{"formula": "lanthanum titanium nickel germanide LaTiNi2Ge2", "sg": "P-3m1", "xc": "BLYP", "electronic density of states near the Fermi level (within about 0.2 eV) [states/eV per atom]": 0.662}
{"formula": "Hf3AlC", "sg": "Cmcm", "xc": "DFT (PBEsol)", "electronic density of states near the Fermi level (within about 0.2 eV) [states/eV per atom]": 0.579}
{"formula": "CsRb3Mn2Sb4", "sg": "Amm2", "xc": "DFT (r2SCAN)", "remark": "doubtful", "electronic density of states near the Fermi level (within about 0.2 eV) [states/eV per atom]": 0.441}
{"formula": "Ba2CoPO6", "sg": "Fm-3m", "xc": "MS-B86bl", "electronic density of states near the Fermi level (within about 0.2 eV) [states/eV per atom]": 0.506, "near-EF spin polarization [%]": -99.97, "largest single-site spin moment (m_max) [Bohr magnetons]": 2.774}